Calculated properties

With G₀W₀@r²SCAN + r²SCAN relaxation energies, we obtain for a hydrogen interstitial (H(i)) in ordered Mg0.25Zn0.75Se (P-43m) (atomically ordered alloy) (remark: a lower state may be missing; the host's gap may be too narrow; not converged with the cell's size; not checked against measurements) a trap level Et − Ev (1+/1−) of 1.99 eV.
Calculations on thorium grain boundary diffusion in fcc iridium at the Σ9 (221)[1-10] symmetric tilt GB with DFT (PBEsol) (remark: the same calculation in r2SCAN missed its lab check) yield a migration energy of the Th–vacancy pair on Ir sites along [1-10] of 3.45 eV and a migration energy of the Th–vacancy pair on Ir sites along [11-4] of 4.62 eV.
Calculations on the first transition state in the aqueous oxidation of the Si-H bond of SiF3-H by H2O2 with HF (3 further explicit waters, etchant at 1 mol/L, its parts already together, multistep oxidation; at this point: Si-O forms and H transfer) with ωB97M-V/SMD//B3LYP-D4 yield a Si(central)–H(leaving) Wiberg index of 0.85, an intrinsic atomic orbital partial charge on the central silicon atom of 1.80 e, an intrinsic atomic orbital (IAO) charge of the departing hydrogen of -0.21 e and a forming-bond Si–O Wiberg index of 0.28.
With r²SCAN + harmonic transition-state theory, we obtain for a Ga dangling bond (backed by three N) near the interface of SiO2 on the polar faces of Al0.25Ga0.75N (0.6 Å into the Al0.25Ga0.75N from interface 1, the metal face, (0001), of Al0.25Ga0.75N against SiO2, total charge 0, reaction: Ga-H → bare Ga + H on a nearby anion) (remark: one path at one site in one model; only H's modes are counted, with one too many at the saddle; no tunnelling; not checked against measurements) a H/D KIE for the forward step at 125 °C of 1.3 and a H/D KIE for the forward step at 400 °C of 1.2.
Calculations on the reaction Hf(NH2)(Cp)* + H* → Hf(NH2)* + CpH* on Hf/N-terminated HfN(100) with rev-vdW-DF2 (remark: this method puts whole depositions too far uphill) yield a ΔrE for separately adsorbed species of 1.92 eV.
Calculations on the reaction SiHCl3* → SiHCl2* + Cl* on Co/Si-terminated CoSi(100) precovered with 2.6 acac per nm² (1.56 nm² cell, acac: acetylacetonate) with r²SCAN+rVV10//rev-vdW-DF2 (remark: not checked against measurements; the slab's lower magnetic state isn't used) yield a ΔrE for separately adsorbed species of -0.78 eV.
Calculations on a surface O atom (bonded to 4 Ga; 1.6 Å below the adsorbate-free surface's top heavy atom) beside reacted H2 (split into H (on Ga) and H (on O)) on pristine β-Ga2O3(010) (surface coverage 0.73 nm⁻²) with r²SCAN ΔSCF on r²SCAN+rVV10 geometries (remark: its lab check passed, but had no case like this; the surface is metastable, as it has a lower form; other products may be lower) yield an O 1s binding energy (referenced to the vacuum level of the adsorbate-free surface, calibrated to one measured line) of 536.75 eV, an O 1s BE shift from the substrate signal of 0.41 eV, an initial-state contribution to the O 1s core-level shift relative to the substrate peak of 0.70 eV and a ΔBE_final(O 1s) vs. substrate peak of -0.29 eV.
With DFT (PBEsol), we obtain for the band of the O-H stretch of weakly hydrogen-bonded OH bonded to Si (the higher in wavenumber of 2 such; 2 modes per cell) at the reacting site before the step O-H* + Mo(NMe2)4 → O-Mo(NMe2)3* + HNMe2 on hydroxylated (101) face of α-cristobalite SiO2 with 4.9 OH nm⁻² present as single silanols (cell area 1.6 nm²) (remark: not checked against measurements) an IR intensity per cell with the field normal to the surface of 2.6 km/mol.
With r²SCAN ΔSCF on r²SCAN+rVV10 geometries, we obtain for a surface Zr atom (bonded to 6 O, and to F of the adsorbate; 1.3 Å below the adsorbate-free surface's top heavy atom; one of 2 alike) beside intact adsorbed BF3 on pristine (-111) facet of m-ZrO2 (surface coverage 0.75 nm⁻²) (remark: its lab check passed, but had no case like this; its calibration, in a metal, may not carry over; less sure for a transition metal in a compound) a Zr 3d5/2 binding energy (referenced to the vacuum level of the adsorbate-free surface, calibrated to one measured line) of 186.93 eV.
Calculations on substitutional chromium on the titanium site (Cr(Ti)) in anatase (TiO2) (charge +2, spin 1, about Cs symmetry, nucleus: O with 2 Ti at 1.92 to 1.94 Å and 1 Cr at 2.06 Å, 2.06 Å from the atom with the most spin) with hybrid DFT (HSE06) (remark: a lower, rearranged state exists; the ground state is unsure) yield an isotropic ¹⁷O HFCC of 0.10 MHz, an anisotropic ¹⁷O hyperfine coupling constant b (A∥ = a + 2b) of -3.19 MHz, a ¹⁷O CQ of 2.67 MHz, an asymmetry of the EFG tensor of 0.29, a N↑ − N↓ in the atom's Voronoi cell of 0.022 electrons and a l = 1 component of the spin population in the atom's PAW sphere of 0.016 electrons.
With hybrid DFT (HSE06), we obtain for tantalum substituted on the Hf sublattice and paired with a neighbouring S vacancy in free-standing 1T-HfS2 monolayer (remark: depends on the cell's size; not checked against measurements) a formation energy when neutral (from bcc Ta, hcp Hf and α-S) of 5.89 eV.
Calculations on an O atom (bonded to 3 In and 1 Ga at 1.90 to 2.41 Å) in amorphous phase of In-Ga-Zn-O with 2:3:1 cation stoichiometry (quenched structure 5, no defects) with r²SCAN with semicore states (remark: such values missed their lab check; a learned potential made the glass) yield a ¹⁷O quadrupole coupling C_Q (eQV_zz/h) of -2.93 MHz.
With PBEsol on r²SCAN+rVV10 geometries, we obtain for a shorted capacitor of tetragonal (P4mm) PbZr0.5Ti0.5O3 (001) between Pt(001) electrodes (16 cation planes thick, ending in (Zr,Ti)O2 below and PbO above, ordered alloy, fcc Pt strained to fit the film, abrupt single-domain model) (remark: not checked against measurements; such voltages were far off in lab checks, mostly with the wrong sign) a V_built-in (top-electrode minus bottom-electrode electron barrier, zero electric displacement) of 0.44 V.
Calculations on Y–Gd co-doped polar o-phase ZrO2 (Pca2_1) with Y on 3.12% and Gd on 3.12% of cation sites, compensated by vacancies on 1.56% of O sites (stress-free, single Zr30YGdO63 special quasirandom structure, collective polarization reversal through the nonpolar tetragonal intermediate) with DFT (LDA) (remark: not checked against measurements) yield a ferroelectric switching energy barrier of 27.8 meV per formula unit, an energy of the switched state relative to the initial state, with the dopant sites unchanged of 15.4 meV per formula unit and a Ps = ΔP/2 along the c axis of 50.0 μC cm⁻².
Calculations on Ti(N(CH3)2)2Cl2 adsorbed on Si-terminated C54-TiSi2(111) precovered with 7.3 CH3 per nm² (surface cell area 1.36 nm²) with rev-vdW-DF2 (remark: this method missed its lab check on clean surfaces; the surface itself rearranges; the layer rearranges into a lower form than its reference; an adsorbed state may be short-lived; the layer has a lower arrangement that the search missed; may include a further rebuilding of the surface) yield an energy of adsorption (negative = exothermic) of -0.38 eV.
With hybrid DFT (HSE06), we obtain for substitutional gallium on the aluminum site next to an oxygen vacancy (Ga(Al)–V(O)) in α-Al2O3 (charge -1, spin 1/2, about C1 symmetry, nucleus: Al with 5 O at 1.79 to 2.09 Å, 2.51 Å from the atom with the most spin) (remark: the isotropic part lacks core polarization) a ²⁷Al principal hyperfine constant Aii (smallest in magnitude) of 277 MHz, an intermediate-magnitude principal component of A(²⁷Al) of 277 MHz and a largest-magnitude principal component of A(²⁷Al) of 323 MHz.
With LAK on r²SCAN geometries, we obtain for Pb-doped InP (F-43m, 6.1×10²⁰ cm⁻³, 3.12% of In sites substituted) (periodically repeated neutral impurity, at the pure host's r2SCAN+rVV10 lattice constants, SOC not included) (remark: not checked against measurements; its carriers are neither clearly free nor bound) a mean energy of the minority-spin Pb s level in the conduction band (above the valence band edge) of 1.67 eV, a bottom of the minority-spin Pb s level in the conduction band (above the valence band edge) of 1.54 eV, a top of the minority-spin Pb s level in the conduction band (above the valence band edge) of 1.73 eV, a filling of the minority-spin Pb s level in the conduction band of 0.0 % and a share on Pb of the minority-spin Pb s level in the conduction band of 28 %.
Calculations on the reactant complex of the gas-phase oxidative addition Ru(Me-amd)2(CO) + Si2H6 → Ru(Me-amd)2(SiH3)2(CO) (singlet; Me-amd: N,N'-dimethylacetamidinate) with PW6B95-D3(BJ)//ωB97X-D3(BJ) (remark: not checked against measurements) yield a H(298 K) − ΣH(free reactants, 298 K) of -99.2 kJ mol⁻¹.
With hybrid DFT (HSE06), we obtain for V_C near the interface in SiO2/4H-SiC model 3, with SiO2 on both polar faces (3.2 Å into 4H-SiC from interface 2 (C face, (000-1), 4H-SiC/SiO2), site bonded to 4 Si) (remark: one site in one model; a metastable level; a nearby site is lower; a lower state of another sort isn't counted; this method missed its lab check) a vertical (+2 → +1) level relative to the valence band maximum of 4H-SiC of 1.95 eV, a Franck-Condon shift in the final state of the +2 → +1 charge transition of 0.60 eV, a vertical (+1 → +2) level relative to the valence band maximum of 4H-SiC of 0.68 eV, a Franck-Condon shift in the final state of the +1 → +2 charge transition of 0.68 eV and a mass-weighted atomic displacement on charge capture or emission, ΔQ (+2/+1) of 2.2 amu^½ Å.
Calculations on an O atom (bonded to 1 In, 1 Ga and 1 Zn; 2.98 Å from the defect) at an O vacancy holding one H (charge +1; as H on metal; the missing O was bonded to 1 Ga and 3 Zn; nearest metals Ga at 1.7 Å, Zn at 2.0 Å, Zn at 2.1 Å, Zn at 2.6 Å and Zn at 3.4 Å) in amorphous phase of In-Ga-Zn-O with 1:3:6 cation stoichiometry with LAK on r²SCAN geometries (remark: such values missed their lab check; a learned potential made the glass) yield a ¹⁷O quadrupole coupling C_Q (eQV_zz/h) of 4.59 MHz.
With ωB97X-D3(BJ), we obtain for the gas-phase protolysis SiH(N(CH3)2)(NH2)2 + NH3 → Si(N(CH3)2)(NH2)3 + H2 a distance between the Si and H atoms of the reacting bond in the first reactant of 1.49 Å, a Si-H Mayer BO (reacting bond, reactant 1) of 0.94, a Hirshfeld charge of Si in the first reactant of 0.42 e, a d(H–N) of the reacting bond in the second reactant of 1.01 Å and a Mayer bond order (MBO) of the reactive H–N bond in the second reactant of 1.00.
With rev-vdW-DF2, we obtain for the band of the O-H stretch of hydrogen-bonded OH bonded to two Hf (2 modes per cell) at the reacting site before the step O-H* + Si(nPr)Cl3 → O-Si(nPr)Cl2* + HCl on OH-covered monoclinic HfO2(-111) (2.3 terminal OH nm⁻², 2.3 bridging OH nm⁻²) (cell area 1.3 nm²) (remark: such values missed their lab check in r2SCAN+rVV10) an intensity-weighted harmonic frequency ΣI_iω_i/ΣI_i of 2947 cm^-1.
Calculations on an N atom (in C2H6N; bonded to 2 C, and to Si of the surface) of reacted Ta(NMe2)5 (split into C6H18N3Ta (on Si) and 2 × C2H6N (on Si)) on bare (100)-oriented silicon surface with asymmetric dimers in a primitive (2×2) pattern (surface coverage 0.85 nm⁻²) with r²SCAN ΔSCF on r²SCAN+rVV10 geometries (remark: not checked against measurements; other products may be lower) yield a N 1s BE shift, ref. N bonded to 2 C and Ta in gaseous Ta(NMe2)5, averaged over 5 such atoms of 0.54 eV, a ground-state (initial-state) contribution to the N 1s binding-energy shift relative to N bonded to 2 C and Ta in gaseous Ta(NMe2)5, averaged over 5 such atoms of 1.77 eV and a final-state effect in the N 1s core-level binding energy shift with respect to N coordinated to 2 C and Ta in gas-phase PDMAT, averaged over 5 such atoms of -1.23 eV.
With DFT (r2SCAN), we obtain for an O atom (bonded to 2 Ga and 1 Zn; 3.89 Å from the defect) at interstitial H (charge -1; as H on metal; nearest metals Ga at 1.6 Å, Zn at 2.3 Å, Zn at 2.4 Å, Ga at 2.7 Å and Zn at 3.1 Å) in amorphous phase of In-Ga-Zn-O with 1:3:2 cation stoichiometry (remark: such values missed their lab check; a learned potential made the glass; usually not the lowest form at this charge) a ¹⁷O quadrupole coupling C_Q (eQV_zz/h) of 4.61 MHz and an asymmetry ηQ of the quadrupole coupling tensor of 0.42.